B3 BeSe by DFT (PBEsol) → isotropic average of the lattice thermal conductivity tensor at room temperature 109.7 W/(m K), isotopically pure lattice thermal conductivity κ_pure at room temperature, averaged over x, y and z 264.6 W/(m K)
tetragonal lanthanum tantalum vanadium oxide (La2TaVO8) (space group I-4m2, no. 119) by PET-OMAD-S (machine-learned potential) → isotropic average of the lattice thermal conductivity tensor at room temperature 2.605 W/(m K), phonon thermal conductivity perpendicular to the c-axis at room temperature 2.098 W/(m K), c-axis lattice thermal conductivity at room temperature 3.618 W/(m K), isotopically pure lattice thermal conductivity κ_pure at room temperature, averaged over x, y and z 2.607 W/(m K)
trigonal calcium aluminum carbide (CaAl2C2) (space group P-3m1, no. 164) by DFT (PBEsol) → isotropic average of the lattice thermal conductivity tensor at room temperature 27.60 W/(m K), phonon thermal conductivity perpendicular to the c-axis at room temperature 32.18 W/(m K), c-axis lattice thermal conductivity at room temperature 18.45 W/(m K), isotopically pure lattice thermal conductivity κ_pure at room temperature, averaged over x, y and z 28.38 W/(m K)
MgCdTe2 (space group P-4m2), -1.5% biaxial strain in the (001) plane by PET-MAD-S 1.6 (machine-learned potential) → isotropic average of the lattice thermal conductivity tensor at room temperature 6.314 W/(m K), phonon thermal conductivity perpendicular to the c-axis at room temperature 6.474 W/(m K), c-axis lattice thermal conductivity at room temperature 5.993 W/(m K), isotopically pure lattice thermal conductivity κ_pure at room temperature, averaged over x, y and z 6.478 W/(m K)
orthorhombic ordered In0.5Ga0.5Sb (space group Pmn21, no. 31) by PET-MAD-S 1.6 (machine-learned potential) → isotropic average of the lattice thermal conductivity tensor at room temperature 11.06 W/(m K), isotopically pure lattice thermal conductivity κ_pure at room temperature, averaged over x, y and z 11.15 W/(m K); vs measured: In0.5Ga0.5Sb (alloy, F-43m): thermal conductivity 0.053 W/(cm K) (polycrystal, 300 K)
w-AlN, biaxial ε∥ = -1.5%, (11-20) plane by PET-OMAD-S (machine-learned potential) → isotropic average of the lattice thermal conductivity tensor at room temperature 336.8 W/(m K), phonon thermal conductivity perpendicular to the c-axis at room temperature 342.7 W/(m K), c-axis lattice thermal conductivity at room temperature 325.0 W/(m K), isotopically pure lattice thermal conductivity κ_pure at room temperature, averaged over x, y and z 337.3 W/(m K); vs measured: unstrained AlN (P63mc): thermal conductivity 285 W/(m K) (300 K), thermal conductivity 170 W/(m K) (packaging material)
half-Heusler HfPtGe, pressure: 5 GPa by PET-OMat-S (machine-learned potential) → isotropic average of the lattice thermal conductivity tensor at room temperature 16.73 W/(m K), isotopically pure lattice thermal conductivity κ_pure at room temperature, averaged over x, y and z 17.11 W/(m K)
tetragonal Al3AsSb2 (space group I-4m2, no. 119), ε_[001] = -3%, uniaxial by PET-OMat-S+D3(BJ) (machine-learned potential) → isotropic average of the lattice thermal conductivity tensor at room temperature 27.21 W/(m K), phonon thermal conductivity perpendicular to the c-axis at room temperature 30.41 W/(m K), isotopically pure lattice thermal conductivity κ_pure at room temperature, averaged over x, y and z 27.61 W/(m K)